Simulation summary

We ran PBEsol + transition-state theory with r2SCAN vibrations on V_W-V_Si divacancy in tungsten disilicide in I4/mmm, #139 (remark: the same calculation in r2SCAN missed its lab check on diffusion in compounds; a lower path may exist; an unusually large prefactor, for which the harmonic approximation is untested) and found that its base-10 logarithm of the c-axis defect diffusivity in cm²/s at 300 °C is -46.5.
When the Pd adatom on the Si-terminated PdSi(001) surface (MnP structure) (ideal surface with the energetically preferred termination) is calculated with r2SCAN + transition-state theory with r2SCAN vibrations (remark: this method missed its lab check on pure metals' adatoms; its lowest form is 2 × Si vacancy plus 2 × Si adatom plus Pd adatom; a lower path may exist; a lower form of the defect may exist; may depend on the cell's size; this ideal face wouldn't be stable in equilibrium), the log₁₀(D⊥ / cm² s⁻¹) of the defect at 300 °C, perpendicular to [010] is -16.1.